CaZn3O4(31-3) slab (Cm) | r²SCAN | specific surface energy 0.83 J/m^2
tin(II) bromide iodide (SnIBr) (Pnma), (201) slab | r2SCAN+rVV10 | specific surface energy 0.19 J/m^2
Y3Pd12Bi(113) slab (P4/mmm) | r²SCAN | specific surface energy 1.46 J/m^2
Ta2Mn3Ir(10-17) slab (R-3m) | r²SCAN | specific surface energy 2.66 J/m^2